ScAgTe2 in I-42d; HSE06 hybrid DFT; lattice parameter a 6.491 Å; c 13.02 Å; ρ 4.939 g/cm^3; average distance from each atom to its closest neighbor 2.805 Å
Al2Cu5 in I4/mmm, under an applied pressure of 2.5 GPa; r2SCAN meta-GGA; mean atomic volume 12.0 Å3/atom
InGaS3 in P61, at 1.5 GPa; DFT (PBEsol); mean atomic volume 22.2 Å3/atom
Au2NiMg3 in P4/mmm; r2SCAN meta-GGA; density of states N(E) averaged over approximately EF ± 0.2 eV 0.342 states/eV per atom
ordered GaP0.6As0.4 in C2, -2% (010) biaxial strain; DFT (PBEsol); computed smallest direct gap 1.341 eV [measured: GaP0.6As0.4 (alloy, F-43m): smallest direct gap = 2.16 eV (polycrystal, 1e+17 carriers per cm³, 300 K, electroreflectance)]
PtS2O8 in C2/m; RS-DDH; computed smallest direct gap 4.618 eV
C6H6Se4 in P21; HSE06+D3; lattice parameter a 6.556 Å; unit cell dimension b 9.573 Å; c 7.691 Å; ρ 2.768 g/cm^3; average distance from each atom to its closest neighbor 1.335 Å; ∠(a, c) of the conventional cell 101.7 degrees
CoPt3Al12 in P4/mmm, -1.5% biaxial strain in the (001) plane; PET-MAD-S 1.6 (machine-learned potential); E(ε) − E(0) 5.038 meV/atom; mean in-plane normal stress in the tension-positive convention -3.896 GPa
PtCoTi2Si2 in R3m; HSE06 hybrid DFT; density of states N(E) averaged over approximately EF ± 0.2 eV 0.445 states/eV per atom
SnNi2Sb in P-6m2, +2.25% (11-20) biaxial strain; DFT (PBEsol); spectral reflectance at 589 nm 54.88 %; n(589 nm) 2.459; extinction coefficient κ (λ = 589 nm) 3.136; n(193 nm) 1.107; extinction coefficient κ (λ = 193 nm) 2.150
uranium difluoride dioxide in R-3m; r²SCAN+D3(BJ); direction-averaged hole mass mh (harmonic mean) 4.095 mₑ
PdTa in P4/mmm; r2SCAN meta-GGA; θD from elastic constants 303.9 K
TiCu2SeTe2 in Cmc21, -0.5% strain applied along the [010] axis; DFT (PBEsol); mean atomic volume 20.4 Å3/atom
PtNp in Cmcm, +2% (001) biaxial strain; PET-OMat-S (machine-learned potential); lowest optical phonon frequency at Γ (imaginary shown as negative) 49.53 1/cm
Hg3SeTe2 in Cc; r2SCAN meta-GGA; mean atomic volume 33.5 Å3/atom
TlFeF6 in R-3; r2SCAN meta-GGA; formation energy per atom -2.28 eV atom⁻¹
Al7Ti2 in Fmmm; EAM (force field); lowest optical phonon frequency at Γ (imaginary shown as negative) 97.41 1/cm
BaNiO2 in Cmcm, +2.4% biaxial strain in the (100) plane, other dimensions held; r²SCAN50; computed smallest direct gap 6.741 eV
C6H4ClNO in P21, +2% (100) biaxial strain; r²SCAN+D3(BJ) (remark: doubtful); direction-averaged hole mass mh (harmonic mean) 3.594 mₑ
Zn12MoCr2 in I4/m; MVS; net magnetization 0.56 μB per atom
BiSnAu in P3m1; r2SCAN meta-GGA; density of states N(E) averaged over approximately EF ± 0.2 eV 0.435 states/eV per atom; average Fermi velocity 11.53 10⁵ m/s
Ru3NiGa4 in R-3m; SevenNet-l3i5 (machine-learned potential); arithmetic mean of the Voigt and Reuss shear moduli 37.04 GPa; polycrystalline Young's modulus (Hill) 104.2 GPa; C11 232.6 GPa; C12 165.8 GPa; C13 155.8 GPa; C33 255.8 GPa
Zn3SiSe2F6 in P-3m1; r²SCAN+D3(BJ); mean atomic volume 16.2 Å3/atom
HgSb2SeSCl2 in Cm; DFT (PBEsol); formation energy per atom -0.45 eV atom⁻¹